DFT results

inverse Heusler Mn2CoAl (F-43m) by MACE-MPA-0 (machine-learned potential) → atomic volume 11.7 Å³/atom